Calculated properties

| formula | case | theory | remark | net Ru growth per cycle (300 °C) [atoms/nm²] |
|---|---|---|---|---|
| Ru(Me-amd)2(CO)2/(CH3)2NNH2 thermal ALD process for Ru on Ru(0001) | doses: 10 Pa for 2 s then 100 Pa for 10 s, with 5 s purges, Me-amd: N,N'-dimethylacetamidinate | a mean-field microkinetic model on r2SCAN+rVV10//rev-vdW-DF2 (worse than guessing on published processes) | this model missed its lab check; the precursor already loosens a ligand as it lands; the model has no sink for the precursor's carbon, so any that stays limits growth; no growth of Ru, with solid C favoured; that may be false, as this functional puts deposition too far uphill | 0.024 |